Computed values

## post-perovskite calcium tin oxide (130), terminated by CaO over 2 O, from the bulk band edges
DFT (r2SCAN) results
conduction band minimum below the vacuum level: 2.1 eV

## Ti2O(PO4)2 in P-1, (010) surface, ending in half a plane of O over P, from the bulk band edges
DFT (r2SCAN) results
conduction band minimum below the vacuum level: 6.2 eV

## Ge5Si11 in Cm, (112) surface, ending in Ge2Si6 over Ge3Si5, from the bulk band edges
hybrid DFT (HSE06) results
conduction band minimum below the vacuum level: 4.2 eV

## Tl2Hg3S4 in C2/c, (001) surface, ending in Tl over S, from the bulk band edges
hybrid DFT (HSE06) results
conduction band minimum below the vacuum level: 3.1 eV

## BeZn2O3 (100) in Imm2, terminated by BeZn2O3 over BeZn2O3, from the bulk band edges
DFT (r2SCAN) results
conduction band minimum below the vacuum level: 3.8 eV

## TiMgN2 (10-14) in R-3m, terminated by TiMgN2 over TiMgN2, from the bulk band edges
DFT (r2SCAN) results
conduction band minimum below the vacuum level: 3.5 eV

## PtY2BaO5 (101) in P4/mbm, terminated by Y over O, from the bulk band edges
DFT (r2SCAN) results
conduction band minimum below the vacuum level: 1.2 eV

## tristrontium tungstate (Sr3WO6) in P21/c, (001) facet, terminated by O over 2 Sr, from the bulk band edges
DFT (r2SCAN) results
conduction band minimum below the vacuum level: 1.2 eV

## ScSbTe3 (102) in Pnma, terminated by Te over SbTe (out of SbTe3), Te, Sb, Te, Sc, Sc, Te, Sb, 3 Te (out of SbTe3) and Sc, from the bulk band edges
r2SCAN+rVV10 results
conduction band minimum below the vacuum level: 3.9 eV

## AlGa2Ag3Se6 (105) in I-4, terminated by Ag over Se, Ag, AlSe, Se, GaSe, Ag, Se, Ag and AlSe, from the bulk band edges
hybrid DFT (HSE06) results
conduction band minimum below the vacuum level: 4.4 eV

## Cd3Hg2SeS4 (001) in I-4m2, terminated by half a layer of Hg over Se, from the bulk band edges
r2SCAN+rVV10 results
conduction band minimum below the vacuum level: 5.0 eV

## Ca2(O2)F2 in C2/m, (001) surface, ending in F over Ca, from the bulk band edges
DFT (r2SCAN) results
conduction band minimum below the vacuum level: 1.3 eV